Calculated properties

formula, space group, method, remark, mean electron effective mass [electron masses]
SrSiN2, I-42d, GLLB-SC, doubtful, 1.08
Na3BiS4 (sodium bismuth sulfide), I-43m, r2SCAN-L, -, 0.67
In2Ga3P3O3, Pmm2, PBEsol, -, 0.16
SbGaSSe2, R3m, OFR2, -, 0.21
Li2ReCl6, R-3, r2SCAN+rVV10, doubtful, 2.49
Na2Rb2SSe, P4mm, r2SCAN+rVV10, -, 0.30
In2Si2Te3S3, Cm, rVV10, -, 0.11
ScInAl2N4 (scandium indium aluminum nitride), P2/m, PBEsol, doubtful, 0.54